DFT results

- baddeleyite-type hafnia, Si–vacancy pair moving on the Hf sublattice, path: the lowest for long-range travel along one line, charge -4: r²SCAN (remark: a rival form or path lies close; not checked against measurements) lowest principal value of the saddle's elastic dipole less the ground state's orientation average (positive if it expands the crystal) -31.9 eV, middle principal value of the saddle's elastic dipole less the ground state's orientation average (positive if it expands the crystal) -17.3 eV, highest principal value of the saddle's elastic dipole less the ground state's orientation average (positive if it expands the crystal) 0.9 eV
- 4H-silicon carbide, As–vacancy pair moving on the Si sublattice, path: the lowest for long-range travel within one plane, charge -2: HSE06 (remark: a rival form or path lies close; the supercell may bias an open shell's anisotropy; not checked against measurements) lowest principal value of the saddle's elastic dipole less the ground state's orientation average (positive if it expands the crystal) -15.6 eV, middle principal value of the saddle's elastic dipole less the ground state's orientation average (positive if it expands the crystal) -5.7 eV, highest principal value of the saddle's elastic dipole less the ground state's orientation average (positive if it expands the crystal) 12.4 eV